First-principles data

crystal	symmetry	experiment	method	energy of formation [eV per atom]
Pd₂Ag₂Zn	I4/mmm	-	GGA-PBEsol	-0.29
Hf₂ZrTaN₄	Pmm2	-	TM	-1.67
ordered Al₀.₂₅In₀.₇₅P	Pm-3m	-	PET-OMat-S (machine-learned potential)	-0.02
Ca₄Sn₂SeO₇	Pm	-	r2SCAN meta-GGA	-2.46
Ba2ZrTiSe6	Fm-3m	-	MACE-MPA-0 (machine-learned potential)	-1.49
HgMg₃SeTe₃	P3m1	-	GGA-PBEsol	-0.73
Sc₃Pt₂Au	P4/mmm	-	OFR2	-1.11
Cu₂Al	P-3m1	Cu2Al (phase not stated): formation enthalpy = -16.5 kcal/mol (298 K)	r2SCAN+SOC	-0.22